r2SCAN predicts that the Y-Fe compound YFe3 [No. 194] has an E_form of 0.01 eV atom⁻¹.